DFT results

Calculations on cubic PtMoVTi (space group F-43m, #216) with PET-MAD-S 1.6 (machine-learned potential) yield a ΔEf of -0.49 eV/atom.